DFT results

Compound & Space group & Case & Method & Remark & Result \\
\hline
Pd$_2$Si & P$\bar{6}$2m & La substituting for Si, most stable of the symmetry-inequivalent sites & r²SCAN & not checked against measurements & heat of solution of lanthanum (references: bulk La and bulk Si) 0.61 eV \\
CTa & Fm$\bar{3}$m & interstitial Fe & r²SCAN & not checked against measurements & heat of solution of Fe from bulk iron 5.69 eV \\
NbB2 & P6/mmm & interstitial Na & r²SCAN & not checked against measurements; the ideal crystal is unstable in this method; it pushes an atom of B off its site & heat of solution of Na from bulk sodium 11.44 eV \\
RuSi & Pm$\bar{3}$m & interstitial Be & PBEsol on r²SCAN geometries & not checked against measurements & heat of solution of Be from bulk beryllium 3.86 eV \\
an extra Ni atom in amorphous Hf2Si2O5N2 & - & charge 0, mean over cells' lowest sites & HSE06 on r²SCAN geometries & not checked against measurements; a learned potential made the glass & E$_{sol}$ vs. isolated Ni atom -2.23 eV \\
N$_3$Ta$_4$ & I4/mmm & interstitial C, lowest-energy site, C coordinated by 6 Ta, relative to C in diamond & r²SCAN+rVV10 on rescaled r²SCAN geometries & not checked against measurements & E$_{sol}$ (no ZPE) -0.42 eV \\
B interstitial in a-Ta$_{39}$Al$_{14}$N$_{47}$ & - & starting positions at the largest voids, after relaxation, mean over sites & r²SCAN & not checked against measurements; a learned potential made the glass & insertion energy relative to bulk B 0.85 eV \\
AlCTa$_2$ & P6$_3$/mmc & Mo substituting for Ta & RPBE on r²SCAN geometries & not checked against measurements & heat of solution of molybdenum (references: bulk Mo and bulk Ta) 0.76 eV \\
Al$_2$Pt & Fm$\bar{3}$m & Mn substituting for Pt & RPBE on r²SCAN geometries & not checked against measurements & heat of solution of manganese (references: bulk Mn and bulk Pt) 3.12 eV \\
NNb$_2$ & P$\bar{3}$1m & Y substituting for Nb & r²SCAN & not checked against measurements & heat of solution of yttrium (references: bulk Y and bulk Nb) 0.48 eV \\
Si$_2$Ti & Cmcm & interstitial Ru & optB86b-vdW on r²SCAN geometries & not checked against measurements & heat of solution of Ru from bulk ruthenium 1.00 eV \\
interstitial Rh atom in a-SiO$_2$ with an OH:Si ratio of 1:6 & - & charge +1, Fermi level at the gap centre, ⟨lowest-energy site⟩ averaged over the simulation cells & r²SCAN+rVV10 on r²SCAN geometries & not checked against measurements; the glass is a bond-switching model & insertion energy relative to bulk Rh 3.15 eV; E$_{sol}$ vs. isolated Rh atom -2.63 eV \\
non-crystalline TiSi$_2$O$_6$ & - & one Kr atom, lowest-energy site in one cell, centered 3.07 Å from the nearest atom of the pristine glass, shortest contact Kr–O 3.17 Å & PBE0-D3(BJ) on r²SCAN+rVV10 geometries & not checked against measurements; a learned potential made the glass & solution energy (relative to the free gas, negative if bound) -0.28 eV \\
Nb4N3 & I4/mmm & Mn on N's site, the lowest of the inequivalent sites, rich limits set by the pure elements or spontaneous vacancies, ignoring other compounds & RPBE on r²SCAN geometries & not checked against measurements & dissolution energy of Mn from bulk Mn (Nb-rich) 3.61 eV; dissolution energy of Mn from bulk Mn (N-rich) 5.44 eV \\
B$_2$Hf & P6/mmm & Ir substituting for Hf, rich limits from the elemental reference phases or the onset of spontaneous vacancy formation, neglecting secondary compound phases & PBEsol on r²SCAN geometries & not checked against measurements; may not be converged with the cell's size & dissolution energy of Ir from bulk Ir (Hf-rich) 5.63 eV; dissolution energy of Ir from bulk Ir (B-rich) 2.39 eV \\
W & Pm$\bar{3}$n & substitutional Ca atom, most stable of the symmetry-inequivalent sites & optB86b-vdW on r²SCAN geometries & not checked against measurements & heat of solution of Ca from bulk calcium 3.49 eV \\